{"compound": "reaction O2* → 2 O* on Al/Cu-terminated η2-CuAl(001) (axes b < c < a)", "method": "rev-vdW-DF2", "remark": "not checked against measurements", "reaction energy (each species adsorbed separately) [eV]": -3.96}
{"compound": "dissociation of adsorbed CH3Cl into adsorbed CH3 and Cl on Mo/Si-terminated tetragonal MoSi2(110)", "method": "rev-vdW-DF2", "remark": "not checked against measurements", "reaction energy (each species adsorbed separately) [eV]": -1.15}
{"compound": "Ge(110) with a monolayer of H (one on each outermost Ge atom)", "system": "etch step (*Ge)(*GeH)2GeH + Br2(g) → (*GeH)2GeHBr + *GeBr (Br2 breaking the Ge-Ge back bond), 1.36 nm² surface cell", "method": "rev-vdW-DF2//r2SCAN+rVV10", "remark": "not checked against measurements", "reaction energy (from the separated reactants to the product) [eV]": -1.57}
{"compound": "reaction Al(dmap)Cl2* → Al(dmap)Cl* + Cl* on Al-terminated Ni2Al3(10-11)", "system": "dmap: 1-dimethylamino-2-propoxide", "method": "rev-vdW-DF2", "remark": "this method puts whole depositions too far uphill", "reaction energy (each species adsorbed separately) [eV]": -0.39}